Computed values

HfFe<sub>2</sub> (Fd-3m); PBEsol; mean atomic volume: 13.6 Å3/atom